Computed values

Q: What does HISS give for P≡Si3 in place of •Si≡Si3 near the (001) Si/Al$_2$O$_3$ interface (0.9 Å beneath the top (001) surface of Si in contact with Al$_2$O$_3$, interface 1) (remark: one site in one model; not checked against measurements)?
A: The passivation reaction energy (negative if exothermic) exchanging atoms with black P and Si (Fermi level at mid-gap of Si) is -1.66 eV.

Q: What does DFT-r2SCAN give for phosphorus substituting for a threefold-coordinated silicon atom bonded to three nitrogen atoms close to the interface of SiO$_2$ on Si$_3$N$_4$ (d$_{int}$ = 2.0 Å (in a-Si$_3$N$_4$, from interface #1)) (remark: one site in one model; not checked against measurements)?
A: The passivation reaction energy (negative if exothermic) exchanging atoms with black P and Si (Fermi level at mid-gap of amorphous Si3N4) is 0.09 eV.

Task: estimate the DFT-HSE06 result for P≡Si3 in place of •Si≡Si3 near the (001) Si/HfO$_2$ interface (at a depth of 0.7 Å in Si, measured from interface 2 between its lower (001) face and HfO$_2$) (remark: one site in one model; not checked against measurements).
Answer: passivation reaction energy (negative if exothermic) exchanging atoms with black P and Si (Fermi level at mid-gap of Si) -1.13 eV

Q: What does DFT-r2SCAN give for a Si dangling bond (backed by two Ge and one Si) with P in place of the Si near the interface of HfO2/SiO2 on Si0.75Ge0.25(001) strained to Si (0.6 Å into the Si0.75Ge0.25 from interface 4, the lower (001) face of Si0.75Ge0.25 against SiO2) (remark: one site in one model; not checked against measurements)?
A: The passivation reaction energy (negative if exothermic) exchanging atoms with black P and Si (Fermi level at mid-gap of Si0.75Ge0.25) is -1.41 eV.